Calculated properties

Formula; Symmetry; System; Functional; Result
CdZnMg2SSe3; Cm; 1 + 1 superlattice; GLLB-SC; hole mass (harmonic mean over directions) 0.467 m_e
CdMgRbCsSb2; Pm; 2 + 2 superlattice; r2SCAN; elastic Debye temperature 156.8 K
RuPd5; Cmmm; -; SevenNet-0 (machine-learned potential); elastic Debye temperature 264.2 K
AuCuMg4Sr2; Amm2; 1 + 1 superlattice; PET-MAD-S 1.6 (machine-learned potential); volume 25.7 Å³/atom